{"formula": "HfCoNiSi₂", "sg": "I4̄m2", "case": "ε_biax = -0.75% in the (100) plane", "xc": "DFT-LDA", "net moment [μB per atom]": 0.00}
{"formula": "CoNiSn2", "sg": "Pmm2", "xc": "r2SCAN meta-GGA", "net moment [μB per atom]": 0.26}
{"formula": "VSnS₄", "sg": "Cmmm", "case": "at a pressure of 2 GPa", "xc": "AM05", "net moment [μB per atom]": 0.17}
{"formula": "TaRuCoNi", "sg": "F4̄3m", "xc": "DFT-LDA", "net moment [μB per atom]": 0.46}
{"formula": "Bi2FeAlO6", "sg": "Pmm2", "xc": "revPBE", "remark": "not the ground state", "net moment [μB per atom]": 0.50}
{"formula": "TiCo₂Al", "sg": "P4/mmm", "case": "ε_biax = +1% in the (110) plane", "xc": "DFT (PBE)", "net moment [μB per atom]": 0.23, "expt.": "unstrained TiCo2Al (Fm-3m): saturation moment per atom = 0.177 μB (at 4.2 or 5 K)"}
{"formula": "La₃FeAl₂O₉", "sg": "P4/mmm", "case": "ε_biax = +0.8% in the (001) plane", "xc": "DFT (PBEsol)", "net moment [μB per atom]": 0.16}
{"formula": "ordered VS₁.₅Te₀.₅", "sg": "P3m1", "case": "keeping the Mo₂S₃Te lattice", "xc": "PBE+D3(BJ)", "net moment [μB per atom]": 0.27}
{"formula": "Ba₂InVO₆", "sg": "P3̄m1", "xc": "PBE+U", "net moment [μB per atom]": 0.00}
{"formula": "titanium dibromide (TiBr₂)", "sg": "P3̄m1", "xc": "PBE+D3(BJ)", "net moment [μB per atom]": 0.07}
{"formula": "LuVHg", "sg": "Fmm2", "case": "-2% biaxial strain in the (010) plane", "xc": "DFT (PBEsol)", "net moment [μB per atom]": 0.00}
{"formula": "La₂CaMoO₆", "sg": "R3̄", "xc": "DFT (PBE)", "net moment [μB per atom]": 0.20}
{"formula": "Mn₂ZrTiO₆", "sg": "R3", "xc": "revPBE", "net moment [μB per atom]": 0.00}
{"formula": "Ag₂MnSn", "sg": "Fm3̄m", "xc": "DFT (PBE)", "net moment [μB per atom]": 1.05}
{"formula": "L10 CoFe", "sg": "P4/mmm", "case": "at a pressure of 7.5 GPa", "xc": "r2SCAN meta-GGA", "net moment [μB per atom]": 2.38, "expt.": "CoFe (Pm-3m) at ambient pressure: saturation moment per atom = 2.5 μB (0 K)"}
{"formula": "CdMnTi₂O₆", "sg": "R3̄", "case": "R3̄-type order, 100% pairs of dissimilar atoms", "xc": "PBE+rVV10L+U", "net moment [μB per atom]": 0.50}